DFT results

HSEsol gives the (100) surface of CaZn3Al (I4mm) (4.2 Å film) a DOS within ~0.2 eV of E_F of 0.442 states/eV per atom.

r2SCAN+rVV10 gives RbCrSe2 (R-3m) an atomic volume of 24.4 Å³/atom.